DFT results

compound & symmetry & case & method & surface energy [J/m2] \\
\hline
W2ErLiO8 & P2/c, No. 13 & (1 1 1) facet & DFT-r2SCAN & 0.63 \\
Ti4Mo2Si5 & Ibam & (031) surface & DFT-r2SCAN & 2.24 \\